Computed values

[HSE06 on r2SCAN+rVV10 geometries] free-standing ZrO2 slab (parent phase: tetragonal P42/nmc, orientation: (110), cation layers: 6), top and bottom surfaces each with 2 H2O added per 26 Å², Miller indices of the 3.6 × 3.6 × 5.2 Å cell (remark: not checked against measurements): energy relative to the bulk monoclinic (P21/c) phase and free H2O at 0 K = 63.1 meV per cation, energy of the crystal that it was cut from relative to the bulk monoclinic (P21/c) phase = 95.3 meV per cation
[one-shot HSE06 on r2SCAN+rVV10 orbitals and geometries] free-standing HfO2 slab (parent phase: monoclinic P21/c, orientation: (001), cation layers: 6), adsorbate density 2 H2O/26 Å² on each face (remark: not checked against measurements): energy relative to the bulk monoclinic (P21/c) phase and free H2O at 0 K = 10.3 meV per cation
[HSE06 on r2SCAN+rVV10 geometries] free-standing Hf0.5Zr0.5O2 slab (parent phase: tetragonal P42/nmc, orientation: (110), cation layers: 6), orientation given in the axes of a 3.6 × 3.6 × 5.2 Å cell, Hf planes alternating with Zr planes, 2 H2O per surface, in-plane cell area 26 Å² (remark: not checked against measurements; it may have no barrier to the lower form; only metastable): energy relative to the bulk monoclinic (P21/c) phase and free H2O at 0 K = 89.4 meV per cation